Computed values

compound; space group; method; result
tetragonal MgCuGe; P4/nmm, No. 129; r2SCAN; ΔE_f -0.19 eV atom⁻¹
F-Si-CH2-Si(NH)(O)-H surface dimer at −1% strain; -; PBE; "E_strain + E_steric 1.55 eV per dimer; IE 4.07 eV"